Simulation summary

HSE06 predicts that Si substituting for As in CsZnAs in C2/m (1 in 12) (remark: doubtful: it includes the strain energy of another functional's geometry) has a substitution energy of 2.47 eV.
PBEsol predicts that Mn2Au3Al(110) in P4mm (9.5 Å film) has a net magnetic moment of 1.36 μB per atom.
PET-OMat-S (machine-learned potential) gives V4MoRh5 in P4/mmm a bulk modulus of 221 GPa.
rev-vdW-DF2 predicts that Hf4S5SeTe2 in Pm has a density of states within about 0.4 eV of the Fermi level of 0.185 states/eV per atom.
PBEsol predicts that Rh substituting for In in orthorhombic InS in Pnnm (25% Rh) has a lattice constant a of 3.870 Å, a lattice constant b of 11.32 Å, a lattice constant c of 3.738 Å, a mean distance from the doped site to its 4 nearest neighbours of 2.374 Å and a change in volume per atom of -11.36 %.
HISS predicts that a slab cut parallel to the (110) plane of Rb2TeO2F4 (about 10 Å thick ({10-10} on the underlying hexagonal axes), with K for the outermost Rb) has a calculated smallest direct gap of 6.091 eV.
r2SCAN+D3(BJ)-ATM gives Ga5P3As2 in Cm (remark: doubtful) a mean electron effective mass of 0.20 electron masses.
HSE06 predicts that V3Ga2(100) in P4/mbm (6.5 Å film) has a density of states within about 0.2 eV of the Fermi level of 0.595 states/eV per atom.
LDA gives ZrIr4Sn6(001) in I-42m (4.8 Å film) a calculated band gap of 0.00 eV.
PBEsol gives the point defect O_i⁰ in PdNb2S2Se4 in C2/m (27-atom cell, from the pure elements) (remark: doubtful: it includes the strain energy of another functional's geometry) a formation energy of -0.42 eV.
LDA (VWN) gives HfSHBr in R3m a hole mass (harmonic mean over directions) of 0.875 m_e.
HSE06 predicts that Na2ZrGe2SO6 in P1 (far pair) has a shortest distance between the two S atoms of 5.153 Å.